Computed values

Cu5NiMn6O16 (#20) by r²SCAN+U -> magnetization M 0.5 Bohr magnetons per atom
NiIrGa3 (#156) by r²SCAN+rVV10 -> enthalpy of formation -0.4 eV per atom
Ta4VC5 (#87), H interstitial (H_{i}) by DFT-r2SCAN -> single-atom hydrogen binding energy in the host -1.61 eV, effective volume of one added hydrogen atom 3.5 Å^3, net cell magnetic moment change ΔM for one added H atom 0.13 Bohr magnetons
Bi4O7 (#2) by r²SCAN+D4 -> magnetization M 0.0 Bohr magnetons per atom
PdPt3Sn4 (P-3m1), (10-10) surface, slab: large by RPBE -> E_ads(H) from RPBE -0.08 eV, E_ads(S) from RPBE 0.01 eV, RPBE adsorption energy difference E_ads(H) − E_ads(S) -0.09 eV
NaSr3Fe8As8 (C2/m), (001) surface, slab: large by learned potential, on a structure that it relaxed and DFT didn't -> H adsorption energy from a machine-learned potential (geometry optimized with that potential, not DFT) -0.36 eV, ML-potential ΔE_ads(CO) on the ML-relaxed, not DFT-relaxed, structure -0.56 eV, MLIP adsorption energy of H relative to that of CO (MLIP-relaxed structure, no DFT relaxation) 0.19 eV
Ta3WS8 (#28) by r²SCAN+rVV10 (remark: the magnetic order is undecided) -> largest atomic magnetic moment 0.30 Bohr magnetons, saturation magnetic polarisation J_s 0.00 T, absolute spin polarisation at the Fermi level 0.00 %, energy of the lowest non-ferromagnetic order relative to the ferromagnetic state 0.0 meV per magnetic atom
Li2Zr3N4 (P3m1) by DFT-r2SCAN -> volume per atom 11 Å³/atom
MnAl2GeN4 (Pmn21) by DFT-r2SCAN -> volume per atom 11 Å³/atom
Ba4Nd4Cd4OF (I-4) by r²SCAN+rVV10 -> bulk modulus 31 GPa
Hf7AsO16 (P1) by DFT-r2SCAN -> enthalpy of formation -3.4 eV per atom
Mg13In4Al12 (#217) by DFT-r2SCAN -> magnetization M 0.0 Bohr magnetons per atom
La48Ni15C (#8), no spin by DFT-r2SCAN -> volume per atom 30 Å³/atom
BeMoO4 (#82) by DFT-r2SCAN -> volume per atom 19 Å³/atom
NiIrSi (#216) by DFT-r2SCAN -> ρ_calc 11.49 g/cm^3, ΔE vs. competing phases -10 meV per atom, E_coh 6.06 eV per atom, density of states at the Fermi energy 0.39 per eV per atom
AlHf2TaN4 (#186) by DFT-r2SCAN -> volume per atom 11 Å³/atom
K3TaNb2O9 (#35) by DFT-HSE06 -> enthalpy of formation -2.6 eV per atom
TaVO4 (#65) by DFT-r2SCAN -> enthalpy of formation -2.9 eV per atom
Ba3Sc2W2O12 (#224) by DFT-HSE06 -> calculated minimum direct band gap 3.66 eV
Ru2TaIn (Fm-3m), (110) surface by r²SCAN+rVV10 -> work function φ 4.6 eV
V7Mn6Fe2 (#139) by DFT-r2SCAN -> bulk modulus 102 GPa
MgAl3As3Te (#26) by DFT-r2SCAN -> enthalpy of formation -0.7 eV per atom
Na2CaPt2 (#139) by DFT-r2SCAN -> volume per atom 20 Å³/atom
Al3O3(BO3) (#6) by DFT-r2SCAN -> volume per atom 11 Å³/atom
orthorhombic Bi2Se3 (Pnma) by r²SCAN+rVV10 -> G-modulus 10 GPa, elastic modulus 29 GPa; vs measured: Bi2Se3 (R-3m): Young's modulus 70 GPa (film, on c-plane sapphire, approximate, Berkovich nanoindentation)
cubic antiperovskite Li3SeF by DFT-r2SCAN -> ρ_calc 3.17 g/cm^3, ΔE vs. competing phases 62 meV per atom, E_coh 3.69 eV per atom
K2TiS3 (#15) by DFT-HSE06 -> calculated minimum direct band gap 2.13 eV
La5Si4 (#62) by DFT-r2SCAN (remark: the magnetic order is undecided) -> magnetization M 0.1 Bohr magnetons per atom
Mg2Zr5O12 (P1) by DFT-r2SCAN -> G-modulus 83 GPa, elastic modulus 217 GPa
Na3C7H2 (#150) by r²SCAN+rVV10 -> magnetization M 0.0 Bohr magnetons per atom
Te4S5 (#5) by r²SCAN+rVV10 -> volume per atom 28 Å³/atom
ordered Ga2Al2Ge0.5Si0.5Sb2Te (#16) by r²SCAN+rVV10 -> volume per atom 27 Å³/atom